Calculated properties

* Zn4PdLa (space group Pmma): r2SCAN meta-GGA ρ × λ (worst axis) 18.3 ×10⁻¹⁶ Ω m²
* Ba5Ge2As (space group I4/mcm): r2SCAN meta-GGA number of interstitial electrons per formula unit 0.17
* ZrMnBa2S5 (space group Cmc21): r2SCAN+rVV10 electron DOS effective mass 0.99 mₑ, effective density of states for electrons at room temperature 2.5e+19 cm⁻³, E(next same-spin CB) − E(lowest CB) 0.23 eV, mh* 6.4 mₑ, density of states effective mass of holes 5.8 mₑ, valence-band effective DOS at room temperature 3.5e+20 cm⁻³
* NZP-type KZr2P3O12: r2SCAN meta-GGA main component Vzz of the EFG tensor at K -2.83 ×10²¹ V/m², K-site field-gradient asymmetry parameter 0.00, size of the K NMR quadrupolar coupling CQ 4.12 MHz, highest nuclear quadrupole resonance frequency of potassium 2.06 MHz, main component Vzz of the EFG tensor at Zr -1.82 ×10²¹ V/m², Zr-site field-gradient asymmetry parameter 0.00
* Mn2CaPN (space group Cmcm): r2SCAN meta-GGA B/G ratio 1.07, longitudinal wave speed cL 6.04 km/s, transverse wave speed cT 3.90 km/s, average sound speed v_avg 4.28 km/s, Debye temperature θD 522 K, κ_min 1.3 W/m·K
* K3Sb2Cl9 (space group P-3m1): r2SCAN+rVV10 effective hole mass parallel to the ab plane 1.7 mₑ, hole effective mass along [001] 0.42 mₑ
* CsOsP2O8 (space group P-3): r2SCAN meta-GGA electron effective mass in the ab plane 2.2 mₑ
* Ag3Mg2Sc (space group P4/mmm): r2SCAN meta-GGA Sc 3d projected DOS at the Fermi level (states/eV per Sc atom) 1.13, Ag 4d projected DOS at the Fermi level (states/eV per Ag atom) 0.043
* ZrSc2Se4 (space group C2/m): r2SCAN meta-GGA modulus of rigidity 38.0 GPa, elastic modulus 96.0 GPa, negative ratio of transverse to axial strain 0.26, mass per unit volume 5.05 g/cm^3, B 66.3 GPa, elastic anisotropy index Aᵁ 0.54
* Sn5PtSe4 (space group I4/mmm): r2SCAN+rVV10 modulus of rigidity 24.9 GPa, elastic modulus 65.8 GPa, negative ratio of transverse to axial strain 0.32, mass per unit volume 7.39 g/cm^3, B 61.8 GPa, elastic anisotropy index Aᵁ 2.5
* Y3FeCo6Ni2 (space group R-3m): r2SCAN meta-GGA main component Vzz of the EFG tensor at Fe -5.27 ×10²¹ V/m², Fe-site field-gradient asymmetry parameter 0.00, main component Vzz of the EFG tensor at Co -1.81 ×10²¹ V/m², Co-site field-gradient asymmetry parameter 0.75, size of the Co NMR quadrupolar coupling CQ 18.4 MHz, highest nuclear quadrupole resonance frequency of cobalt 3.70 MHz
* GaNb3N (space group Cmcm): r2SCAN meta-GGA modulus of rigidity 101 GPa, elastic modulus 263 GPa, negative ratio of transverse to axial strain 0.30, mass per unit volume 8.29 g/cm^3, B 219 GPa, elastic anisotropy index Aᵁ 0.57
* K3PuCl6 (space group R-3): r2SCAN+rVV10 spacing between the uppermost valence band and the next one of like spin 0.09 eV, depth of the opposite-spin valence-band top below the VBM 2.77 eV
* Ni3Zn2Al (space group P-3m1): r2SCAN meta-GGA imaginary part of the interband dielectric function at 3 eV 5.2, imaginary part of the interband dielectric function at 5 eV 7.1
* Lu2SrO4 (space group Pnma): r2SCAN meta-GGA electron occupation of the 5d subshell per lutetium atom 1.2, occupied Lu 5d band center relative to the valence band maximum -2.51 eV, electron occupation of the 4f subshell per lutetium atom 14, occupied Lu 4f band center relative to the valence band maximum -1.70 eV, electron occupation of the 2p subshell per oxygen atom 5.0, occupied O 2p band center relative to the valence band maximum -1.93 eV
* Ir3MnLa2 (space group R-3m): r2SCAN meta-GGA incompressibility 144 GPa
* V4YLa3O16 (space group C222): HSE06 hybrid DFT theoretical band gap 4.56 eV
* InS (space group Pnnm): r2SCAN meta-GGA hole effective mass along [100] 0.38 mₑ, hole effective mass along [001] 0.72 mₑ, hole effective mass along [010] 1.2 mₑ
* AgTaTeO6 (space group P-31c): r2SCAN shifted to the HSE06 gap theoretical absorption onset relative to the band gap 0.22 eV, direct optical absorption onset E_onset at 10 μm⁻¹ 4.63 eV, direct absorption coefficient at 589 nm 0.00 per μm, ideal solar cell efficiency for a 0.5 μm thick absorber with direct absorption only 10.6 %
* AgY2C (space group R-3m): r2SCAN meta-GGA real part of the dielectric constant at a wavelength of 633 nm 6.6, ε2 at 633 nm 15
* Al8GaRh2 (space group C2/m): r2SCAN meta-GGA Drude plasma frequency 4.49 eV, root-mean-square Fermi velocity 7.12 ×10⁵ m/s, ρλ 18.8 ×10⁻¹⁶ Ω m², smallest principal plasma frequency 3.92 eV, largest principal value of ωp 5.01 eV, resistivity scaling figure of merit ρλ for the best axis 14.3 ×10⁻¹⁶ Ω m²
* Rh6Cu5Sb (space group Cmmm): r2SCAN meta-GGA electronic DOS at the Fermi energy 1.04 per eV per atom
* CoMg13 (space group C2/m): r2SCAN meta-GGA largest spin magnetic moment in an atom-centered sphere 1.29 μ_B
* Bi2ScSr (space group R-3m): r2SCAN+rVV10 average Bader charge of Sr 1.37 e, average Bader charge of Sc 1.53 e, average Bader charge of Bi -1.45 e
* Ca2ScHfO6 (space group P21/c): r2SCAN meta-GGA electron occupation of the 3d subshell per scandium atom 1.2, occupied Sc 3d band center relative to the Fermi level -2.18 eV, electron occupation of the 5d subshell per hafnium atom 1.8, occupied Hf 5d band center relative to the Fermi level -2.64 eV, electron occupation of the 2p subshell per oxygen atom 5.0, occupied O 2p band center relative to the Fermi level -1.58 eV
* Sn2Pt3Rh (space group Pmc21): r2SCAN meta-GGA electron occupation of the 4d subshell per rhodium atom 8.5, occupied Rh 4d band center relative to the Fermi level -2.24 eV, electron occupation of the 5d subshell per platinum atom 9.1, occupied Pt 5d band center relative to the Fermi level -3.47 eV, electron occupation of the 5s subshell per tin atom 1.3, occupied Sn 5s band center relative to the Fermi level -8.57 eV
* TaPtZnO6 (space group P42nm): r2SCAN meta-GGA average Bader charge of Zn 1.44 e, average Bader charge of Pt 1.90 e, average Bader charge of Ta 3.03 e, average Bader charge of O -1.06 e
* Cu3Y3Sb4 (space group I-43d): r2SCAN meta-GGA electron occupation of the 4d subshell per yttrium atom 2.2, occupied Y 4d band center relative to the valence band maximum -2.76 eV, electron occupation of the 3d subshell per copper atom 9.7, occupied Cu 3d band center relative to the valence band maximum -3.56 eV, electron occupation of the 5s subshell per antimony atom 1.6, occupied Sb 5s band center relative to the valence band maximum -9.56 eV
* VS2 (space group R-3m): HSE06 hybrid DFT theoretical lowest direct bandgap 0.88 eV
* UTl2KCl6 (space group C2/m): r2SCAN+U magnitude of ms(U) with SOC 2.60 μ_B, net μ_spin (SOC) 2.90 μB per formula unit
* CaScRh4 (space group F-43m): r2SCAN meta-GGA Bader volume averaged over Ca sites 12.1 Å3, Bader volume averaged over Sc sites 11.6 Å3, Bader volume averaged over Rh sites 19.3 Å3
* AlCo3Sc2 (space group P63/mmc): r2SCAN meta-GGA magnetic moment 0.61 μ_B/atom